1. amorphous HfO2 with 6.7 OH per nm², (cyclopentadienyl)tris(dimethylamido)hafnium adsorbed on a full inhibitor layer of 3-hexyne (bound by hexyne + H* → C6H11*; 2.5 per nm²), 1.19 nm² cell: transition-state theory on rev-vdW-DF2//r2SCAN+rVV10 (remark: not checked against measurements; one patch of a glass that a learned potential made; with estimated vibrations) log10 of the rate constant of molecular desorption in s⁻¹ (150 °C) 12.2